First-principles data

Formula	Case	Method	Remark	Nuclear quadrupole coupling constant C_Q of ¹⁷O [MHz]	EFG asymmetry parameter η
a-InGaZnO (In:Ga:Zn = 10:1:1)	O atom (neighbours Zn at 2.05 Å (which has 4 O), In at 2.21 Å (5 O), In at 2.22 Å (5 O), In at 2.27 Å (5 O); 1.64 Å from the defect) at an O vacancy (charge +2; the missing O was bonded to 2 In and 1 Zn; nearest metals Zn at 1.9 Å, In at 2.2 Å, In at 2.3 Å, In at 3.2 Å and In at 3.5 Å)	HSE06 on r2SCAN geometries	such values missed their lab check; a learned potential made the glass	-2.23	0.52